Simulation summary

Bi2Sn3P6 in R3m / vdW-DF2 / ΔH_f: 0.13 eV per atom
CuAuAgSbS4 in P222 / HSE06 / ΔH_f: 0.02 eV per atom